DFT results

Task: estimate the transition-state theory on HSE06-D3(BJ)//r2SCAN+rVV10 result for the reaction GaCH3(g) + H* → GaH(CH3)* (insertion in a surface bond) at a surface Al atom on hydrogen-covered AlN(0001) (θ_H = 0.75 ML, cell area 1.00 nm²) (remark: not checked against measurements; the saddle may be that of another motion).
Answer: log10 of the rate constant in s⁻¹ from the adsorbed state at 1100 °C 7.4, log10 of the rate constant in s⁻¹ from the adsorbed state at 1350 °C 8.2 and log10 of the rate constant in s⁻¹ from the adsorbed state at 1600 °C 8.9